Simulation summary

formula & method & remark & exchange-mechanism migration barrier of the adatom at the surface [eV] \\
\hline
single Co adatom on the Ta(110) surface whose outermost layer is one-quarter Bi & RPBE & not checked against measurements; the adatom is metastable, as it's lower once it enters or rearranges the surface; it may sink or react before it hops; probably depends on the cell's size; functionals disagree on its spin; the added element's arrangement is assumed & 0.214 \\
single W adatom on the Cu(100) surface whose outermost layer is one-quarter Co & RPBE & not checked against measurements; the adatom is metastable, as it's lower once it enters or rearranges the surface; probably depends on the cell's size; functionals disagree on its spin; the added element's arrangement is assumed & 0.443 \\
single W adatom on the Ru(0001) surface whose outermost layer is one-quarter Pb & DFT-PBEsol & not checked against measurements; a lower route may have been missed; a lower site may have been missed; the adatom is metastable, as it's lower once it enters or rearranges the surface; it may sink or react before it hops; the added element's arrangement is assumed & 1.780 \\